- ordered InP0.5As0.5 (P-4m2), uniaxially strained by -2% along [001]: SevenNet-l3i5+D3(BJ) (machine-learned potential) lowest optical phonon frequency at Γ (imaginary shown as negative) 54.49 cm⁻¹
- ordered TlBr0.5I0.5 (P4/mmm): PET-OMAD-S (machine-learned potential) lowest optical phonon frequency at Γ (imaginary shown as negative) 14.53 cm⁻¹
- gray selenium (Se), pressurized to 6 GPa: r2SCAN+D3(BJ) lowest optical phonon frequency at Γ (imaginary shown as negative) 148.1 cm⁻¹
- HfWCTi (R3m): MACE-MPA-0 (machine-learned potential) lowest optical phonon frequency at Γ (imaginary shown as negative) 92.73 cm⁻¹
- Sr2SnNbO6 (P4/mmm): MACE-MPA-0 (machine-learned potential) lowest optical phonon frequency at Γ (imaginary shown as negative) -140.6 cm⁻¹
- hcp Rh (P63/mmc): PET-OMat-S (machine-learned potential) lowest optical phonon frequency at Γ (imaginary shown as negative) 133.7 cm⁻¹
- cubic zinc monosulfide, +1% equibiaxial strain in (001): Stillinger-Weber (force field) lowest optical phonon frequency at Γ (imaginary shown as negative) 469.2 cm⁻¹
- ZrTe2 (P-3m1): PBE+D3(BJ) lowest optical phonon frequency at Γ (imaginary shown as negative) 100.8 cm⁻¹
- HfSiO4 (hafnium(IV) silicate) (Cmmm), under +1.5% shear between [010] and [100]: PBEsol lowest optical phonon frequency at Γ (imaginary shown as negative) 142.7 cm⁻¹, ⟨ε_∞⟩ 4.321; vs expt.: unstrained HfSiO4 (phase not stated): electronic permittivity = 3.8
- antifluorite dipotassium monosulfide: PET-OMat-S (machine-learned potential) lowest optical phonon frequency at Γ (imaginary shown as negative) 120.7 cm⁻¹
- O3-type sodium thiochromite, -3% equibiaxial strain in (0001): MACE-MPA-0 (machine-learned potential) lowest optical phonon frequency at Γ (imaginary shown as negative) 142.1 cm⁻¹
- ordered AlP0.8Sb0.2 (I-4): revPBE+D3 lowest optical phonon frequency at Γ (imaginary shown as negative) 119.5 cm⁻¹